DFT results

harmonic transition-state theory on RPBE//rev-vdW-DF2 gives SiH4* → SiH3* + H* on Mo(110) precovered with 10.7 O/nm² (cell cross-section 1.12 nm^2) (remark: the layer has a lower arrangement that the search missed; any barrier to entering the layer is left out) a log10 of the reactive uptake coefficient at 300 °C, excluding site blocking by the layer of -8.1.
harmonic transition-state theory on optB88-vdW//rev-vdW-DF2 gives the bond scission of adsorbed BH2OH that gives BHOH* and H* on ruthenium (0001) (remark: the same calculation in rev-vdW-DF2 missed its lab check on barriers) a reactive sticking coefficient at 300 °C (log10) of 0.0.
harmonic transition-state theory on r2SCAN+rVV10//rev-vdW-DF2 predicts that the reaction Rh(cod)(Cp)* → Rh(cyclo[CCHCHCHCH])(cod)* + H* on Rh(111) precovered with 5.1 O per nm² (1.57 nm² cell, cod: 1,5-cyclooctadiene) (remark: the same calculation in rev-vdW-DF2 missed its lab check on clean surfaces' barriers; the barrier may be too high, as the path starts above the reactants' lowest state; any barrier to entering the layer is left out; the slab's lower magnetic state isn't used; may be too fast, as any rise to the separated fragments isn't counted) has a log10 of the reactive uptake coefficient at 300 °C, excluding site blocking by the layer of 0.0.